Computed values

r²SCAN+rVV10 on rescaled r²SCAN geometries gives migration of the nitrogen interstitial in cubic Al2 Pt1 (space group Fm-3m) (remark: not checked against measurements; the lowest interstitial has a host atom off its site, which may take a high barrier to reach; in the undisturbed crystal it would dissolve less, bind to vacancies much more strongly and perhaps move faster) a migration energy for three-dimensional diffusion excluding zero-point energy of 1.48 eV and a 3D diffusion barrier with r2SCAN zero-point correction of 1.47 eV. r2SCAN meta-GGA gives migration of the fluorine interstitial in cubic Nb (space group Im-3m) (remark: not checked against measurements) a migration energy for three-dimensional diffusion excluding zero-point energy of 0.58 eV and an E_m (3D diffusion, with ZPE) of 0.57 eV. PBEsol on rescaled r²SCAN geometries predicts that migration of the iodine interstitial in orthorhombic Si1 Ti1 (space group Pnma) (at the energy minimum I displaces one Si atom and sits on its lattice site) (remark: not checked against measurements; the lowest interstitial has a host atom off its site, which may take a high barrier to reach; in the undisturbed crystal it would dissolve less, bind to vacancies much more strongly and perhaps move faster; the small cell strains the interstitial, raising its energy; the small cell strains the saddle, raising its energy) has a migration energy for three-dimensional diffusion excluding zero-point energy of 2.55 eV and a 3D diffusion barrier with r2SCAN zero-point correction of 2.55 eV. r²SCAN+rVV10 on rescaled r²SCAN geometries gives migration of the boron interstitial in tetragonal C1 N1 Ti2 (space group I41/amd) (remark: not checked against measurements) a migration energy for three-dimensional diffusion excluding zero-point energy of 1.22 eV and a 3D diffusion barrier with r2SCAN zero-point correction of 1.20 eV. r²SCAN+rVV10 on rescaled r²SCAN geometries gives Cl migration by the interstitial mechanism in V2AlC (space group P63/mmc) (remark: not checked against measurements) a migration energy for three-dimensional diffusion excluding zero-point energy of 4.81 eV and a 3D diffusion barrier with r2SCAN zero-point correction of 4.81 eV. r2SCAN meta-GGA predicts that migration of the phosphorus interstitial in orthorhombic Si2 Zr1 (space group Cmcm) (at the energy minimum P displaces one Si atom and sits on its lattice site) (remark: not checked against measurements; a lower path may have been missed) has a migration energy for three-dimensional diffusion excluding zero-point energy of 2.67 eV and an E_m (3D diffusion, with ZPE) of 2.68 eV.